First-principles data

formula, space group, theory, result
CsNa2TaSe3O, Cm, DFT (r2SCAN), calculated smallest direct gap 2.961 eV
Y3Al9N2, P-3m1, SevenNet-l3i5 (machine-learned potential), shear modulus (Hill average) 24.61 GPa; Young's modulus (Hill average) 62.90 GPa; elastic constant C11 78.35 GPa; elastic constant C12 44.13 GPa; elastic constant C13 19.71 GPa; elastic constant C33 101.7 GPa